Calculations on an O atom (bonded to 2 Ga at 1.80 to 1.82 Å) in non-crystalline Ga-Zn oxide of metal composition Ga:Zn = 2:1 (pristine structure from quench run 8) with HSE06 on r2SCAN geometries (remark: such values missed their lab check; a learned potential made the glass) yield a ¹⁷O quadrupolar coupling constant C_Q of 5.19 MHz.

Calculations on an O atom (bonded to 3 In at 2.07 to 2.17 Å) in amorphous In-Zn oxide (In:Zn = 2:1) (defect-free, quenched sample 6) with HSE06 on r2SCAN geometries (remark: such values missed their lab check; a learned potential made the glass) yield a ¹⁷O quadrupolar coupling constant C_Q of 6.04 MHz.

Calculations on an O atom (bonded to 2 In and 2 Zn; 2.35 Å from the defect) at interstitial H (charge -1; as H on metal; nearest metals Zn at 1.9 Å, In at 1.9 Å, Zn at 2.1 Å, Zn at 2.2 Å and In at 3.4 Å) in non-crystalline In–Ga–Zn oxide with [In]:[Ga]:[Zn] = 2:1:3 with LAK on r2SCAN geometries (remark: such values missed their lab check; a learned potential made the glass; usually not the lowest form at this charge; includes a lasting rearrangement of the glass) yield a ¹⁷O quadrupolar coupling constant C_Q of -4.05 MHz.

With r2SCAN, we obtain for an O atom (bonded to 3 Ga; 3.63 Å from the defect) at interstitial H (charge -1; as a hydroxyl; nearest metals Ga at 2.3 Å, Ga at 2.5 Å, Ga at 2.6 Å, Ga at 2.7 Å and Ga at 2.7 Å) in non-crystalline In-Ga oxide of metal composition In:Ga = 1:5 (remark: such values missed their lab check; a learned potential made the glass; metals trap two of the electrons, and in HSE06 such forms are almost never as stable as charge +1; includes a lasting rearrangement of the glass) a ¹⁷O quadrupolar coupling constant C_Q of 7.01 MHz and a quadrupolar asymmetry parameter ηQ of 0.15.